Computed values

C12H11Br2NO4 (P-1) | r2SCAN+rVV10 | Bader volume averaged over C sites: 8.8 Å3 | Bader volume averaged over H sites: 6.2 Å3 | Bader volume averaged over O sites: 16.7 Å3 | Bader volume averaged over N sites: 10.2 Å3 | Bader volume averaged over Br sites: 34.7 Å3
LaYGe2 (Pmc21) | r²SCAN | Bader volume averaged over La sites: 24.2 Å3 | Bader volume averaged over Y sites: 18.6 Å3 | Bader volume averaged over Ge sites: 28.5 Å3
YRhIn4Ga (P4/mmm) | r²SCAN | Bader volume averaged over Y sites: 16.5 Å3 | Bader volume averaged over Rh sites: 21.1 Å3 | Bader volume averaged over In sites: 23.0 Å3 | Bader volume averaged over Ga sites: 23.8 Å3
Na2PuS3 (C2/m) | r²SCAN | Bader volume averaged over Na sites: 9.4 Å3 | Bader volume averaged over Pu sites: 18.8 Å3 | Bader volume averaged over S sites: 33.4 Å3
YMgIr (P-62m) | r²SCAN | Bader volume averaged over Y sites: 15.8 Å3 | Bader volume averaged over Mg sites: 6.5 Å3 | Bader volume averaged over Ir sites: 38.9 Å3
CsRbIn2Br8 (I-4) | r2SCAN+rVV10 | Bader volume averaged over Cs sites: 37.5 Å3 | Bader volume averaged over Rb sites: 29.0 Å3 | Bader volume averaged over In sites: 18.1 Å3 | Bader volume averaged over Br sites: 42.4 Å3
LaYNi2 (Pmc21) | r²SCAN | Bader volume averaged over La sites: 23.4 Å3 | Bader volume averaged over Y sites: 17.3 Å3 | Bader volume averaged over Ni sites: 22.1 Å3
Sc4RuCu (P4/mmm) | r²SCAN | Bader volume averaged over Sc sites: 14.9 Å3 | Bader volume averaged over Ru sites: 30.6 Å3 | Bader volume averaged over Cu sites: 29.7 Å3
Mo2Ni9Zn (P4/mmm) | r²SCAN | Bader volume averaged over Mo sites: 12.8 Å3 | Bader volume averaged over Ni sites: 11.2 Å3 | Bader volume averaged over Zn sites: 10.7 Å3
CsCa2Br5 (Immm) | r2SCAN+rVV10 | Bader volume averaged over Cs sites: 37.7 Å3 | Bader volume averaged over Ca sites: 13.9 Å3 | Bader volume averaged over Br sites: 38.1 Å3
LaNbRu (P4/nmm) | r²SCAN | Bader volume averaged over La sites: 25.2 Å3 | Bader volume averaged over Nb sites: 16.6 Å3 | Bader volume averaged over Ru sites: 27.5 Å3
Sc2Ru2Si2C (C2/m) | r²SCAN | Bader volume averaged over Sc sites: 11.1 Å3 | Bader volume averaged over Ru sites: 19.4 Å3 | Bader volume averaged over Si sites: 16.5 Å3 | Bader volume averaged over C sites: 12.4 Å3